Simulation summary

formula  symmetry  measured  theory  remark  result
tetragonal YMg₃₀CoO₃₂  P4/mmm  -  r²SCAN+U  -  cell volume per atom 9.5 Å³ per atom
monoclinic La₃FeZn  C2/m  -  DFT (r2SCAN)  metallic, and in good metals electrons carry most of the heat  bulk/shear modulus ratio 2.73; speed of sound (longitudinal) 2.76 km s⁻¹; shear-wave speed c_s 1.37 km s⁻¹; Debye-averaged speed of sound 1.53 km s⁻¹; θ_D 150 K; minimal lattice thermal conductivity (k_min) 0.33 W/mK
cubic CoSbTe  P2₁3  -  DFT (r2SCAN)  -  nearest-neighbour bond length d(Co–Sb) 2.58 Å; nearest-neighbour bond length d(Co–Te) 2.58 Å
rhombohedral NbCo₃  R3̄m  NbCo3 (C15, Fd-3m): saturation moment per atom = 0.128 μB  DFT (r2SCAN)  -  magnetic moment 0.46 μB/atom